{"formula": "Au2LaSi2", "sg": "I4/mmm, no. 139", "xc": "RPBE", "theoretical electronic band gap [eV]": 0.00}
{"formula": "SnNbPb2O6", "sg": "P4/mmm, no. 123", "xc": "GGA-PBE", "E_f [eV per atom]": -1.68}